Calculations on LiAgGa2S4 (I-42m) (+2.4% (001) biaxial strain) with DFT-PBEsol yield a calculated lowest direct bandgap of 1.291 eV.
With mBEEF, we obtain for CaLa2In (P4/mmm) a density of electronic states g(E) within roughly 0.2 eV on either side of the Fermi level of 1.424 states/eV per atom and an average Fermi velocity of 2.161 10⁵ m/s.
With HSE12s+SOC, we obtain for CaAgZnAl2 (Imm2) (using the SrAgZnAl2 cell parameters) a calculated band gap Eg of 0.00 eV.
Calculations on ordered Al0.5In0.5GaS2Se (P1) (uniaxial strain ∥ [010]: +0.8%) with MACE-MPA-0 (machine-learned potential) (remark: without LO-TO splitting) yield a highest Γ-point phonon frequency of 400 cm^-1.